Crystal, Symmetry, Case, Method, Remark, Result
Na6LiAl3Ge2O12, "P2/m, #10", -, r2SCAN, -, E_form -2.4 eV/atom
Co2SiP, "P21/m, #11", "(001) surface, no spin", r2SCAN, -, electron work function 5.0 eV
CuMgF6, P-1, -, r²SCAN+rVV10, -, largest atomic magnetic moment 0.60 Bohr magnetons; saturation magnetisation μ_0M_s 0.00 T; ferromagnetic stabilization energy relative to the lowest competing magnetic order -5 meV per magnetic atom
Ag7MnV7SiF48, "C2/m, #12", -, r2SCAN, the magnetic order is undecided, net spin moment 0.1 Bohr magnetons per atom